Calculated properties

When monoclinic Ge2SiN4 [#6] is calculated with vdW-DF-cx (remark: doubtful: it includes the strain energy of another functional's geometry), the ΔEf is -0.54 eV atom⁻¹.
We ran DFT (PBEsol) on a N dopant on an O site (N_O) in tetragonal ordered Mg0.5Zn0.5O [#115] (1 out of 16) (remark: doubtful: it includes the strain energy of another functional's geometry) and found that its substitution energy is 5.09 eV.
We ran WC on a neutral vacancy on the As sublattice (V_As) (next to 1 B) in trigonal In2BAs3 [#156] (+3% biaxial strain in the (0001) plane of the ordered structure, 24-atom supercell) and found that its density of states N(E) averaged over approximately EF ± 0.4 eV is 0.196 states/eV per atom.
When the (1 1 0) face of cubic carbon [#227] (slab thickness 5.1 Å, H-passivated) is calculated with rSCAN, the EA is 0.88 eV.